First-principles data

When a Ta atom (bonded to 6 C at 2.20 to 2.27 Å; 4.4 Å into the electrode from the electrode's outer plane) in a stack of monoclinic HfO2(001) sandwiched between TaC(001) electrodes is calculated with r2SCAN ΔSCF (remark: atoms' shifts narrowly missed their lab check; one small model of the interface), the offset of the solid's Fermi-referenced Ta 4f binding energy from the vacuum-referenced Ta 4f ionization energy of gaseous TaF5 is -11.99 eV and the shift in Ta 4f binding energy from its average over the electrode's interior tantalum atoms is -0.01 eV.
We ran PBEsol ΔSCF on r2SCAN geometries on a Ta atom (bonded to 5 N at 2.16 to 2.30 Å, 1 O at 2.20 Å and 2 Ta at 2.71 to 2.80 Å; in the electrode's outer plane) in a stack of HfO2 (amorphous) contacted on both sides by TaN(001) (remark: atoms' shifts narrowly missed their lab check; one small model of the interface) and found that its offset of the solid's Fermi-referenced Ta 4f binding energy from the vacuum-referenced Ta 4f ionization energy of gaseous TaF5 is -11.42 eV, its shift in Ta 4f binding energy from its average over the electrode's interior tantalum atoms is -0.09 eV, its initial-state Ta 4f CLS (vs. electrode interior average) is -0.07 eV and its final-state effect on the tantalum 4f binding energy relative to the average inside the electrode is -0.02 eV.
We ran LAK ΔSCF on r2SCAN geometries on a Ta atom (bonded to 1 O at 2.11 Å, 5 N at 2.21 to 2.33 Å and 1 Ta at 2.73 Å; in the electrode's outer plane) in a stack of sandwich of non-crystalline Al2O3 between TaN(001) slabs (oxygen content raised by 4.8 atoms per nm²) (remark: atoms' shifts narrowly missed their lab check; one small model of the interface; the stack has a lower, rebuilt form) and found that its offset of the solid's Fermi-referenced Ta 4f binding energy from the vacuum-referenced Ta 4f ionization energy of gaseous TaF5 is -11.84 eV and its shift in Ta 4f binding energy from its average over the electrode's interior tantalum atoms is -0.19 eV.